MgSnH₆ [#148] was studied in SevenNet-0 (machine-learned potential), where its enthalpy of formation equals 0.11 eV per atom.

Within LDA, CsAuS2O8 [P-1] (remark: doubtful: it includes the strain energy of another functional's geometry) is found to have an enthalpy of formation of -1.56 eV per atom.

Within LDA, AgCo₂SbTe₄ [#121] (remark: doubtful: it includes the strain energy of another functional's geometry) is found to have an enthalpy of formation of 0.27 eV per atom.

Within PET-OMat-S (machine-learned potential), Zn2LaAuTe4 [P2/m] is found to have an enthalpy of formation of -0.50 eV per atom.

Within HSE06, CaAl2ZrO6 [R3] is found to have an enthalpy of formation of -3.27 eV per atom.

Within RPA@r2SCAN, VC [Cmcm] (remark: doubtful: it includes the strain energy of another functional's geometry) is found to have an enthalpy of formation of 0.03 eV per atom. As measured, VC (Fm-3m) has a formation enthalpy of -100.83 kJ/mol (298 K).

Within PET-OMat-S (machine-learned potential), Sn₆PdSe₂ [#189] is found to have an enthalpy of formation of -0.13 eV per atom.

Cu₂CdHfSe₄ [#1] was studied in r2SCAN, where its enthalpy of formation equals -0.66 eV per atom.

Within LDA, Cs₂InF₅ [#123] (remark: doubtful: it includes the strain energy of another functional's geometry) is found to have an enthalpy of formation of -2.86 eV per atom.

Within LDA, Nb₄InSnC₂ [#187] (remark: doubtful: it includes the strain energy of another functional's geometry) is found to have an enthalpy of formation of -0.52 eV per atom.

CaZnGe [#194] was studied in LDA, where its enthalpy of formation equals -0.58 eV per atom.

Mg₃LaHf₂ [#123] was studied in PBEsol, where its enthalpy of formation equals 0.13 eV per atom.

Within r2SCAN+rVV10, V₂MoSe₆ [#2] is found to have an enthalpy of formation of -0.71 eV per atom.

Within LDA, Sn₂BAs [#63] (remark: doubtful: it includes the strain energy of another functional's geometry) is found to have an enthalpy of formation of 0.32 eV per atom.

Within LDA, Zr₂Si [#189] (remark: doubtful: it includes the strain energy of another functional's geometry) is found to have an enthalpy of formation of -0.76 eV per atom. Measurements on Zr2Si (CuAl2 type, I4/mcm) find a formation enthalpy of -50 kcal/mol (298 K).

LiCd₂InTe₄ [#121] was studied in r2SCAN, where its enthalpy of formation equals -0.67 eV per atom.

HgZn₆Se₇ [#160] was studied in PET-OMat-S (machine-learned potential), where its enthalpy of formation equals -0.62 eV per atom.

CaSnO₃ [#127] was studied in HSE06, where its enthalpy of formation equals -2.27 eV per atom.

Ag₅Pd₅Sn₂ [#47] was studied in r2SCAN, where its enthalpy of formation equals -0.19 eV per atom.

TaCrAl6 [P4/mmm] was studied in r2SCAN (remark: doubtful), where its enthalpy of formation equals -0.27 eV per atom.

Within r2SCAN, C₅FeSe₅ [#15] (remark: doubtful: it includes the strain energy of another functional's geometry) is found to have an enthalpy of formation of 0.97 eV per atom.

Zr₅Zn₄Al [#123] was studied in HSE06 (remark: doubtful: it relaxed to a cell whose proportions differ from the given one's by over 8%), where its enthalpy of formation equals -0.32 eV per atom.

Within r2SCAN, Mn₃AlTe₆ [#6] (remark: doubtful: it includes the strain energy of another functional's geometry) is found to have an enthalpy of formation of -0.39 eV per atom.

TaZnAl₂ [#123] was studied in BEEF-vdW, where its enthalpy of formation equals -0.15 eV per atom.

Within r2SCAN, Hf₅Zn₄Al [#123] is found to have an enthalpy of formation of -0.24 eV per atom.

Within LAK, Hf2Ti2MoIr3 [I-4m2] (remark: doubtful: it includes the strain energy of another functional's geometry) is found to have an enthalpy of formation of -0.90 eV per atom.

Ti₂WRuN₄ [#187] was studied in r2SCAN-L, where its enthalpy of formation equals -0.80 eV per atom.

Within HSE06, Mg₃Pt₃Ga₂ [#71] (remark: doubtful: it includes the strain energy of another functional's geometry) is found to have an enthalpy of formation of -0.78 eV per atom.

HfTaSe₃Te [#156] was studied in rVV10, where its enthalpy of formation equals -0.86 eV per atom.

FeCo₄Ni [#191] was studied in HSE06 (remark: doubtful: it includes the strain energy of another functional's geometry), where its enthalpy of formation equals -0.01 eV per atom.

Mn₃Co₅ [#25] was studied in r2SCAN (remark: doubtful: it includes the strain energy of another functional's geometry), where its enthalpy of formation equals 0.37 eV per atom.

Within vdW-DF3-opt2, Ca₂Ir₄InSi₃ [#115] (remark: doubtful: it includes the strain energy of another functional's geometry) is found to have an enthalpy of formation of -0.72 eV per atom.